Relaxed structures from a DFT study of randomly placed Si vacancies in CoSi (P213); 6.2 per 100 lattice sites, or 12% of the Si sites, begun with parallel moments

They can include metastable forms, forms that only their symmetry keeps from distorting, and reference structures, such as a clean host or a free molecule. Many lattices were held, and may come from another functional. Learned potentials proposed many of the starting structures, and made any amorphous part.

A periodic cell (96 Co and 84 Si atoms, net moment 6.7 μB), relaxed in PBEsol with the lattice free:
180
Lattice="-0.0074 -8.6894 -8.7022 0.0003 -8.6926 8.7056 -13.0674 -0.0054 -0.0058" pbc="T T T"
Si -5.871 -8.057 -7.239
Si -10.182 -8.031 -7.244
Si -1.564 -7.942 -7.232
Co -4.976 -10.257 -7.122
Co -0.645 -10.216 -7.14
Co -11.525 -9.322 -5.901
Co -7.144 -9.322 -5.89
Co -2.816 -9.302 -5.908
Si -8.019 -7.219 -5.868
Si -3.677 -7.18 -5.869
Si -12.397 -11.552 -5.835
Si -12.396 -7.218 -5.845
Si -3.7 -11.559 -5.74
Co -10.254 -11.506 -5.011
Co -5.891 -11.47 -4.964
Co -1.571 -11.502 -4.985
Si -9.391 -9.405 -5.045
Si -0.753 -9.396 -4.974
Si -5.007 -9.342 -4.978
Co -5.89 -7.174 -4.998
Co -10.268 -7.147 -4.992
Co -1.566 -7.12 -4.97
Si -5.047 -5.057 -5.048
Co -8.048 -12.372 -3.751
Co -3.719 -12.57 -3.732
Co -12.48 -12.438 -3.723
Co -12.456 -8.091 -3.723
Co -8.105 -8.081 -3.746
Si -11.581 -5.82 -3.689
Co -8.084 -3.764 -3.749
Co -12.429 -3.709 -3.701
Co -3.767 -3.724 -3.708
Si -11.54 -10.265 -3.638
Si -7.165 -10.129 -3.649
Co -3.784 -8.084 -3.577
Si -7.181 -5.901 -3.645
Si -2.89 -5.885 -3.606
Si -5.816 -12.398 -2.915
Si -1.567 -12.358 -2.899
Co -4.933 -10.258 -2.863
Si -10.209 -8.013 -2.866
Si -1.496 -3.667 -2.873
Co -0.605 -14.578 -2.787
Co -0.623 -10.285 -2.798
Co -9.334 -10.206 -2.818
Si -1.56 -8.043 -2.845
Co -9.329 -5.894 -2.817
Co -5.005 -5.934 -2.816
Co -0.634 -5.904 -2.803
Si -5.916 -3.656 -2.817
Si -10.151 -3.647 -2.822
Co -2.826 -13.665 -1.563
Co -7.148 -13.637 -1.568
Si -3.649 -11.534 -1.563
Co -2.783 -9.367 -1.56
Co -11.496 -9.325 -1.566
Co -7.156 -9.309 -1.559
Co -11.513 -4.986 -1.555
Co -2.821 -4.956 -1.56
Si -3.65 -15.827 -1.492
Co -11.516 -13.665 -1.542
Si -8.094 -11.571 -1.539
Si -12.312 -11.549 -1.506
Si -12.388 -7.222 -1.491
Si -7.982 -7.231 -1.539
Co -7.151 -5.003 -1.525
Si -12.386 -2.858 -1.514
Si -3.7 -2.86 -1.475
Si -4.99 -9.164 -0.917
Si -9.393 -13.697 -0.76
Si -4.994 -13.754 -0.678
Si -0.759 -13.74 -0.655
Co -5.899 -11.449 -0.678
Si -9.435 -9.404 -0.655
Si -5.001 -5.085 -0.714
Si -9.346 -4.963 -0.714
Si -0.699 -5.045 -0.682
Si -9.265 -0.767 -0.683
Co -5.926 -15.86 -0.632
Co -10.263 -15.823 -0.629
Co -1.558 -15.831 -0.637
Co -10.268 -11.494 -0.593
Co -1.56 -11.494 -0.628
Si -0.611 -9.429 -0.647
Co -1.534 -7.179 -0.639
Co -10.244 -7.12 -0.641
Co -5.951 -7.113 -0.572
Co -10.28 -2.787 -0.628
Co -5.913 -2.831 -0.612
Co -1.553 -2.798 -0.632
Si -5.126 -0.724 -0.616
Co -12.455 -16.761 0.618
Co -8.046 -16.759 0.596
Co -3.751 -16.766 0.592
Si -7.282 -14.555 0.592
Co -12.5 -12.433 0.571
Co -8.114 -12.397 0.629
Co -3.712 -12.383 0.596
Si -7.187 -10.164 0.642
Co -12.445 -8.054 0.65
Co -8.087 -8.065 0.627
Co -3.743 -8.063 0.634
Si -2.903 -5.892 0.633
Co -12.444 -3.729 0.619
Co -8.058 -3.674 0.605
Co -3.741 -3.724 0.644
Si -11.563 -14.504 0.67
Si -2.879 -10.157 0.667
Si -11.564 -5.84 0.683
Si -7.227 -5.8 0.713
Si -11.573 -1.492 0.676
Si -2.864 -1.494 0.697
Si -5.843 -12.37 1.441
Co -9.349 -14.599 1.537
Co -5.026 -14.603 1.509
Si -1.501 -12.386 1.512
Si -10.413 -12.165 1.523
Co -0.677 -10.263 1.53
Co -4.983 -10.235 1.544
Si -10.245 -8.072 1.452
Si -5.82 -7.999 1.506
Si -1.511 -8.024 1.488
Si -10.187 -3.665 1.486
Si -5.858 -3.659 1.523
Si -1.486 -3.659 1.493
Co -9.351 -1.541 1.532
Co -0.602 -14.594 1.556
Co -9.285 -10.229 1.552
Co -9.353 -5.894 1.573
Co -4.985 -5.878 1.557
Co -0.635 -5.91 1.551
Co -2.78 -4.938 2.736
Co -11.533 -13.668 2.789
Co -7.155 -13.689 2.757
Co -2.823 -13.686 2.84
Si -3.684 -11.57 2.842
Co -11.518 -9.356 2.784
Co -7.154 -9.314 2.802
Co -2.844 -9.279 2.822
Co -11.524 -4.975 2.815
Co -7.166 -4.974 2.843
Si -7.978 -2.823 2.805
Si -8.025 -11.565 2.853
Si -12.386 -7.222 2.868
Si -8.029 -7.19 2.862
Si -3.711 -7 3.059
Si -9.411 -13.712 3.637
Si -0.663 -13.643 3.634
Si -0.644 -9.424 3.624
Co -10.221 -11.498 3.736
Co -5.909 -11.506 3.725
Co -1.599 -11.471 3.724
Si -9.407 -9.386 3.675
Si -5.061 -9.373 3.684
Co -10.258 -7.167 3.745
Co -5.915 -7.162 3.748
Co -1.556 -7.16 3.727
Si -0.756 -5.059 3.722
Si -9.419 -4.991 3.748
Co -8.084 -8.085 4.95
Si -11.603 -10.218 4.976
Si -2.878 -10.174 5.044
Co -12.441 -8.069 4.981
Co -3.778 -8.09 5.016
Si -7.191 -5.83 5.05
Si -7.236 -10.236 5.115
Si -11.498 -5.783 5.068
Si -1.554 -7.947 5.822
Co -9.321 -10.247 5.908
Co -5.01 -10.237 5.939
Co -0.654 -10.221 5.9
Si -10.114 -8.008 5.919
Si -5.91 -7.97 5.889
Co -9.299 -5.918 5.9
Co -4.94 -5.881 5.863
Co -11.496 -9.337 7.136
Co -7.169 -9.278 7.183
Co -2.828 -9.309 7.173
Si -12.37 -7.204 7.202
Si -0.694 -9.357 8.013

A periodic cell (96 Co and 84 Si atoms, net moment 4 μB), relaxed in PBEsol with the lattice free:
180
Lattice="-0.007 -8.6894 -8.7019 0.0002 -8.6928 8.7054 -13.0666 -0.0051 -0.0054" pbc="T T T"
Si -5.871 -8.057 -7.239
Si -10.18 -8.03 -7.245
Si -1.564 -7.942 -7.231
Co -4.974 -10.257 -7.122
Co -0.645 -10.216 -7.14
Co -11.524 -9.322 -5.9
Co -7.143 -9.322 -5.889
Co -2.815 -9.302 -5.908
Si -8.018 -7.22 -5.868
Si -3.676 -7.18 -5.868
Si -12.396 -11.552 -5.834
Si -12.395 -7.217 -5.845
Si -3.7 -11.557 -5.741
Co -10.254 -11.506 -5.01
Co -5.891 -11.47 -4.964
Co -1.57 -11.502 -4.985
Si -9.39 -9.404 -5.044
Si -0.754 -9.396 -4.974
Si -5.006 -9.342 -4.977
Co -5.89 -7.174 -4.997
Co -10.268 -7.147 -4.991
Co -1.566 -7.12 -4.971
Si -5.046 -5.058 -5.047
Co -8.047 -12.371 -3.75
Co -3.719 -12.571 -3.731
Co -12.479 -12.438 -3.724
Co -12.455 -8.091 -3.722
Co -8.104 -8.081 -3.746
Si -11.581 -5.819 -3.689
Co -8.083 -3.764 -3.748
Co -12.428 -3.709 -3.7
Co -3.767 -3.724 -3.708
Si -11.539 -10.265 -3.638
Si -7.164 -10.13 -3.649
Co -3.784 -8.084 -3.576
Si -7.18 -5.901 -3.644
Si -2.89 -5.885 -3.606
Si -5.816 -12.398 -2.915
Si -1.567 -12.359 -2.898
Co -4.932 -10.258 -2.862
Si -10.208 -8.013 -2.865
Si -1.496 -3.667 -2.872
Co -0.604 -14.579 -2.786
Co -0.623 -10.285 -2.798
Co -9.333 -10.205 -2.817
Si -1.561 -8.043 -2.845
Co -9.328 -5.894 -2.816
Co -5.005 -5.935 -2.817
Co -0.634 -5.903 -2.803
Si -5.915 -3.656 -2.816
Si -10.151 -3.646 -2.822
Co -2.825 -13.665 -1.562
Co -7.147 -13.636 -1.568
Si -3.649 -11.534 -1.563
Co -2.783 -9.367 -1.56
Co -11.495 -9.324 -1.566
Co -7.156 -9.309 -1.558
Co -11.513 -4.986 -1.555
Co -2.82 -4.956 -1.559
Si -3.65 -15.827 -1.492
Co -11.516 -13.666 -1.542
Si -8.093 -11.571 -1.538
Si -12.311 -11.549 -1.506
Si -12.387 -7.222 -1.49
Si -7.981 -7.23 -1.538
Co -7.151 -5.003 -1.524
Si -12.385 -2.858 -1.513
Si -3.7 -2.86 -1.475
Si -4.988 -9.165 -0.917
Si -9.392 -13.696 -0.759
Si -4.994 -13.754 -0.678
Si -0.758 -13.739 -0.654
Co -5.898 -11.45 -0.678
Si -9.434 -9.404 -0.655
Si -5.001 -5.085 -0.713
Si -9.345 -4.962 -0.713
Si -0.699 -5.046 -0.683
Si -9.264 -0.766 -0.683
Co -5.925 -15.861 -0.632
Co -10.263 -15.823 -0.628
Co -1.558 -15.832 -0.637
Co -10.267 -11.493 -0.593
Co -1.56 -11.494 -0.628
Si -0.611 -9.429 -0.647
Co -1.534 -7.179 -0.64
Co -10.243 -7.119 -0.641
Co -5.951 -7.112 -0.572
Co -10.28 -2.787 -0.628
Co -5.912 -2.831 -0.612
Co -1.553 -2.798 -0.632
Si -5.125 -0.723 -0.616
Co -12.454 -16.761 0.619
Co -8.046 -16.758 0.596
Co -3.75 -16.767 0.593
Si -7.281 -14.555 0.591
Co -12.499 -12.433 0.572
Co -8.113 -12.396 0.63
Co -3.712 -12.383 0.596
Si -7.187 -10.164 0.642
Co -8.086 -8.064 0.627
Co -3.743 -8.063 0.634
Si -2.903 -5.892 0.633
Co -12.444 -3.728 0.62
Co -8.058 -3.673 0.604
Co -3.741 -3.723 0.643
Si -11.562 -14.504 0.67
Si -2.878 -10.157 0.667
Co -12.444 -8.054 0.65
Si -11.563 -5.841 0.684
Si -7.227 -5.799 0.713
Si -11.572 -1.491 0.676
Si -2.865 -1.494 0.699
Si -5.841 -12.369 1.441
Co -9.349 -14.598 1.538
Co -5.026 -14.603 1.509
Si -1.501 -12.386 1.512
Si -10.412 -12.164 1.523
Co -0.677 -10.262 1.53
Co -4.982 -10.235 1.544
Si -10.244 -8.073 1.453
Si -5.819 -7.998 1.507
Si -1.511 -8.025 1.488
Si -10.187 -3.665 1.486
Si -5.858 -3.659 1.524
Si -1.486 -3.658 1.494
Co -9.351 -1.541 1.533
Co -0.601 -14.594 1.556
Co -9.284 -10.229 1.552
Co -9.353 -5.893 1.573
Co -4.985 -5.878 1.558
Co -0.634 -5.91 1.551
Co -2.779 -4.939 2.736
Co -11.532 -13.668 2.79
Co -7.155 -13.689 2.757
Co -2.823 -13.687 2.84
Si -3.683 -11.57 2.842
Co -11.517 -9.356 2.785
Co -7.154 -9.314 2.803
Co -2.844 -9.279 2.823
Co -11.524 -4.975 2.815
Co -7.165 -4.974 2.843
Si -7.977 -2.823 2.805
Si -8.025 -11.564 2.853
Si -12.385 -7.223 2.869
Si -8.028 -7.19 2.863
Si -3.711 -7 3.059
Si -9.411 -13.711 3.637
Si -0.662 -13.643 3.634
Si -0.643 -9.424 3.623
Co -10.22 -11.497 3.737
Co -5.908 -11.506 3.725
Co -1.599 -11.471 3.724
Si -9.406 -9.386 3.675
Si -5.06 -9.373 3.684
Co -10.257 -7.167 3.745
Co -5.915 -7.162 3.748
Co -1.556 -7.16 3.727
Si -0.756 -5.058 3.723
Si -9.418 -4.991 3.749
Co -8.084 -8.085 4.95
Si -11.601 -10.218 4.976
Si -2.878 -10.175 5.044
Co -12.44 -8.069 4.981
Co -3.778 -8.09 5.015
Si -7.191 -5.83 5.05
Si -7.235 -10.236 5.116
Si -11.497 -5.783 5.069
Si -1.553 -7.947 5.823
Co -9.32 -10.248 5.907
Co -5.009 -10.238 5.939
Co -0.654 -10.221 5.9
Si -10.114 -8.008 5.919
Si -5.91 -7.972 5.89
Co -9.298 -5.918 5.9
Co -4.939 -5.881 5.863
Co -11.496 -9.337 7.136
Co -7.167 -9.278 7.183
Co -2.828 -9.309 7.173
Si -12.369 -7.203 7.202
Si -0.693 -9.357 8.014

A periodic cell (96 Co and 84 Si atoms, net moment 7.3 μB), relaxed in PBEsol with the lattice free:
180
Lattice="4.3564 -8.7081 4.3578 13.0551 4.349 0.0036 0.005 4.3449 13.0499" pbc="T T T"
Co 5.014 0.604 0.643
Si 10.167 2.809 0.604
Si 11.549 0.603 1.447
Si 2.877 0.694 1.483
Si 7.22 0.67 1.474
Co 8.074 2.777 1.537
Co 12.42 2.769 1.535
Co 3.739 -1.541 1.554
Co 10.223 -0.665 2.732
Si 5.108 -2.878 2.828
Co 1.538 -0.639 2.799
Co 5.94 -0.622 2.828
Co 14.601 -0.635 2.81
Co 10.238 3.689 2.776
Si 9.381 -2.836 2.854
Si 9.372 1.449 2.872
Si 5.015 1.546 2.89
Si 13.7 1.454 2.882
Si 8.042 -5.044 3.582
Si 3.675 -5.049 3.661
Co 2.799 -2.804 3.727
Co 11.496 -2.805 3.72
Si 3.672 -0.692 3.673
Si 8.072 -0.717 3.739
Co 2.811 1.528 3.718
Co 7.176 1.504 3.73
Co 11.471 1.522 3.692
Si 8.02 3.633 3.676
Si 12.351 3.635 3.684
Co 7.16 -2.829 3.807
Co 15.84 -2.81 3.763
Si 12.191 -0.674 3.842
Si 10.162 -5.9 4.945
Co 9.34 -3.768 4.939
Co 4.979 -8.094 4.984
Si 5.859 -5.838 5.047
Co 4.979 -3.724 4.98
Co 13.674 -3.737 4.968
Si 14.52 -1.487 5.034
Co 9.469 0.518 4.991
Co 0.626 0.614 4.985
Co 4.963 0.606 4.977
Co 13.669 0.623 5.011
Si 5.835 2.838 5.005
Si 1.452 -1.512 5.057
Si 5.911 -1.446 5.072
Si 10.202 2.767 5.096
Si 2.845 -3.671 5.848
Si 11.507 -3.642 5.799
Si 2.855 0.699 5.843
Co 3.723 -5.906 5.904
Co 8.091 -5.911 5.863
Si 7.268 -3.727 5.928
Si 15.912 -3.695 5.858
Co 3.733 -1.553 5.907
Co 8.116 -1.56 5.891
Co 12.452 -1.613 5.94
Co 3.757 2.807 5.915
Co 8.055 2.783 5.897
Co 12.37 2.833 5.913
Si 11.582 5.011 5.917
Co 10.29 -4.995 7.119
Co 10.218 -0.693 7.133
Si 9.375 1.412 7.143
Si 5.047 -7.214 7.225
Co 5.859 -4.992 7.174
Si 5.05 -2.863 7.222
Si 9.368 -2.904 7.185
Si 13.735 -2.888 7.24
Co 1.566 -0.607 7.161
Co 5.904 -0.635 7.167
Co 14.587 -0.618 7.167
Si 0.642 1.464 7.234
Si 5.129 1.477 7.151
Si 13.641 1.533 7.214
Co 5.917 3.704 7.164
Co 10.236 3.712 7.176
Si 3.658 -5.036 8.046
Si 3.668 -0.673 8.027
Si 8.018 -0.654 7.968
Si 12.314 -0.629 7.955
Co 11.463 1.54 8.029
Si 3.721 3.738 7.988
Si 8.027 3.67 8.012
Co 2.78 -2.799 8.068
Co 7.168 -2.78 8.095
Co 11.503 -2.816 8.072
Co 15.858 -2.831 8.107
Co 7.179 1.547 8.113
Co 2.816 1.579 8.065
Co 11.508 5.923 8.106
Co 9.348 -3.761 9.273
Co 5.007 0.635 9.322
Co 9.359 0.606 9.344
Co 13.643 0.621 9.31
Co 9.304 4.997 9.327
Co 13.679 4.985 9.336
Si 5.917 -5.798 9.364
Co 13.661 -3.767 9.37
Co 4.962 -3.708 9.352
Si 10.166 -1.559 9.438
Si 5.862 -1.495 9.395
Si 14.543 -1.498 9.404
Si 14.452 2.844 9.372
Si 1.501 2.876 9.373
Si 5.879 2.891 9.387
Si 10.278 2.902 9.364
Si 7.31 -3.682 10.194
Si 11.49 -3.642 10.233
Co 12.426 -1.542 10.25
Si 2.862 0.69 10.186
Si 7.254 0.682 10.218
Si 11.603 0.722 10.236
Si 15.829 0.727 10.232
Co 3.762 2.805 10.239
Co 8.14 2.803 10.246
Si 11.548 4.997 10.181
Si 7.205 5.102 10.249
Co 3.716 -1.539 10.256
Co 8.084 -1.538 10.259
Co 16.786 -1.531 10.283
Co 12.418 2.809 10.284
Co 12.438 7.128 10.268
Co 5.912 -4.971 11.509
Co 5.928 -0.623 11.515
Co 10.258 -0.602 11.508
Co 14.585 -0.635 11.529
Co 1.554 3.71 11.493
Co 5.936 3.699 11.518
Co 10.261 3.743 11.54
Co 14.606 3.733 11.478
Si 5.029 -2.86 11.579
Si 13.744 -2.855 11.584
Si 5.074 1.498 11.575
Si 13.738 5.822 11.564
Si 9.418 1.544 11.652
Si 3.724 3.74 12.33
Si 12.336 8.038 12.321
Co 7.146 -2.798 12.419
Co 11.543 -2.79 12.429
Si 3.658 -0.711 12.381
Si 8.065 -0.706 12.406
Si 12.398 -0.62 12.358
Co 7.214 1.547 12.441
Co 11.484 1.549 12.444
Co 15.849 1.517 12.407
Co 2.832 1.57 12.423
Si 12.397 3.573 12.394
Si 8.088 3.695 12.353
Co 11.514 5.846 12.399
Co 7.169 5.88 12.412
Si 16.671 -0.639 12.454
Co 5.033 -3.718 13.683
Co 9.362 -3.719 13.682
Si 10.162 -1.546 13.718
Co 4.969 0.611 13.678
Co 9.314 0.64 13.724
Co 13.728 0.617 13.676
Si 1.499 2.848 13.725
Si 14.556 2.774 13.719
Co 13.703 4.945 13.688
Co 9.367 4.954 13.691
Si 14.572 -1.5 13.83
Si 5.917 -1.437 13.769
Si 5.901 2.802 13.766
Si 2.868 0.673 14.549
Si 11.544 0.725 14.524
Si 7.283 -3.655 14.577
Co 8.091 -1.587 14.595
Co 3.729 -1.536 14.58
Co 12.442 -1.529 14.592
Co 8.116 2.796 14.561
Co 12.446 2.784 14.639
Co 10.274 -0.624 15.808
Si 4.973 -2.905 15.867
Co 5.902 -0.639 15.87
Co 14.609 -0.608 15.87
Si 13.782 1.47 15.87
Si 12.413 -0.746 16.681
Co 7.115 -2.8 16.765

A periodic cell (96 Co and 84 Si atoms, net moment 5.7 μB), relaxed in PBEsol with the lattice free:
180
Lattice="4.3551 -8.7045 4.3543 13.0481 4.3454 0.0032 0.0035 4.3448 13.0444" pbc="T T T"
Co 5.013 0.602 0.644
Si 10.16 2.805 0.603
Si 11.543 0.604 1.443
Si 2.878 0.693 1.484
Si 7.219 0.668 1.473
Co 8.07 2.775 1.537
Co 12.413 2.77 1.535
Co 3.738 -1.541 1.553
Co 10.22 -0.666 2.725
Si 5.107 -2.875 2.825
Si 9.378 -2.834 2.849
Co 1.538 -0.636 2.798
Co 5.94 -0.624 2.825
Co 14.593 -0.634 2.807
Co 10.231 3.685 2.774
Si 9.368 1.443 2.871
Si 5.015 1.545 2.889
Si 13.693 1.455 2.879
Si 8.04 -5.042 3.578
Si 3.672 -5.044 3.66
Co 2.795 -2.802 3.726
Co 11.491 -2.803 3.716
Si 3.672 -0.693 3.67
Si 8.074 -0.715 3.739
Co 2.81 1.527 3.716
Co 7.175 1.499 3.724
Co 11.467 1.524 3.684
Si 8.016 3.627 3.677
Si 12.342 3.637 3.683
Co 7.159 -2.827 3.802
Co 15.831 -2.808 3.761
Si 12.177 -0.671 3.844
Si 10.157 -5.898 4.943
Co 9.337 -3.767 4.934
Co 4.976 -8.089 4.981
Si 5.856 -5.833 5.043
Co 4.977 -3.72 4.975
Co 13.667 -3.737 4.965
Si 14.511 -1.486 5.031
Co 9.495 0.494 4.985
Co 0.625 0.615 4.984
Co 4.961 0.606 4.974
Co 13.661 0.623 5.006
Si 5.837 2.832 5.005
Si 1.452 -1.508 5.055
Si 5.912 -1.442 5.067
Si 10.195 2.754 5.095
Si 2.843 -3.668 5.844
Si 11.502 -3.641 5.795
Si 2.855 0.7 5.84
Co 3.722 -5.903 5.901
Co 8.088 -5.908 5.86
Si 7.267 -3.726 5.921
Si 15.902 -3.694 5.855
Co 3.733 -1.553 5.903
Co 8.115 -1.562 5.888
Co 12.445 -1.613 5.937
Co 3.756 2.804 5.914
Co 8.053 2.791 5.896
Co 12.363 2.832 5.909
Si 11.574 5.008 5.915
Co 10.287 -4.993 7.116
Co 10.214 -0.695 7.131
Si 9.367 1.406 7.13
Si 5.129 1.474 7.149
Si 5.046 -7.209 7.222
Co 5.859 -4.988 7.169
Si 5.049 -2.862 7.218
Si 9.365 -2.905 7.183
Si 13.728 -2.89 7.235
Co 1.568 -0.606 7.158
Co 5.901 -0.636 7.162
Co 14.58 -0.619 7.162
Si 0.639 1.463 7.232
Si 13.632 1.532 7.21
Co 5.91 3.698 7.162
Co 10.227 3.708 7.171
Si 3.657 -5.034 8.041
Si 3.67 -0.673 8.022
Si 8.015 -0.656 7.962
Si 12.307 -0.631 7.951
Co 11.454 1.536 8.024
Si 3.718 3.738 7.984
Si 8.019 3.668 8.009
Co 2.778 -2.797 8.064
Co 7.166 -2.779 8.09
Co 11.498 -2.816 8.07
Co 15.848 -2.83 8.104
Co 7.177 1.544 8.11
Co 2.813 1.579 8.062
Co 11.499 5.921 8.102
Co 9.345 -3.764 9.269
Co 4.959 -3.707 9.346
Co 5.004 0.634 9.318
Co 9.353 0.602 9.337
Co 13.636 0.62 9.305
Co 9.295 4.995 9.323
Co 13.671 4.983 9.331
Si 5.916 -5.795 9.359
Co 13.655 -3.768 9.364
Si 10.162 -1.561 9.435
Si 5.86 -1.494 9.391
Si 14.535 -1.499 9.399
Si 14.445 2.842 9.368
Si 1.499 2.875 9.371
Si 5.871 2.888 9.383
Si 10.268 2.898 9.356
Si 7.306 -3.683 10.188
Si 11.485 -3.645 10.232
Co 12.419 -1.542 10.243
Si 2.859 0.69 10.18
Si 7.249 0.678 10.213
Si 11.597 0.722 10.23
Si 15.821 0.726 10.226
Co 3.756 2.804 10.235
Co 8.133 2.8 10.237
Si 11.541 4.993 10.173
Si 7.198 5.101 10.245
Co 3.714 -1.537 10.251
Co 8.08 -1.539 10.256
Co 16.779 -1.531 10.278
Co 12.411 2.806 10.279
Co 12.43 7.125 10.264
Co 5.908 -4.969 11.503
Co 5.922 -0.622 11.509
Co 10.252 -0.6 11.502
Co 14.577 -0.636 11.522
Co 1.553 3.711 11.49
Co 5.93 3.697 11.511
Co 10.253 3.741 11.529
Co 14.597 3.732 11.472
Si 5.022 -2.86 11.574
Si 13.734 -2.854 11.576
Si 5.067 1.498 11.568
Si 9.409 1.544 11.645
Si 13.731 5.822 11.558
Si 12.39 -0.619 12.349
Si 3.722 3.739 12.326
Si 8.082 3.695 12.341
Si 12.327 8.038 12.316
Co 7.139 -2.796 12.413
Co 11.538 -2.788 12.423
Si 3.654 -0.709 12.375
Si 8.058 -0.704 12.401
Co 7.207 1.548 12.431
Co 15.839 1.519 12.396
Co 2.827 1.573 12.418
Co 11.475 1.551 12.437
Si 12.384 3.575 12.388
Co 11.507 5.846 12.391
Co 7.165 5.881 12.406
Si 16.66 -0.637 12.45
Co 5.031 -3.715 13.678
Co 9.355 -3.717 13.678
Si 10.156 -1.546 13.711
Co 4.962 0.613 13.67
Co 9.308 0.64 13.715
Co 13.72 0.617 13.669
Si 14.546 2.774 13.71
Si 1.495 2.852 13.72
Co 13.694 4.946 13.681
Co 9.361 4.952 13.681
Si 14.562 -1.499 13.825
Si 5.911 -1.433 13.763
Si 5.899 2.801 13.758
Si 2.862 0.676 14.542
Si 11.535 0.729 14.516
Si 7.279 -3.654 14.572
Co 8.086 -1.586 14.588
Co 3.725 -1.533 14.575
Co 12.434 -1.527 14.585
Co 8.112 2.797 14.552
Co 12.439 2.786 14.631
Co 10.268 -0.621 15.8
Si 4.969 -2.901 15.861
Co 5.898 -0.637 15.863
Co 14.601 -0.605 15.862
Si 13.774 1.474 15.862
Si 12.405 -0.742 16.672
Co 7.11 -2.798 16.759
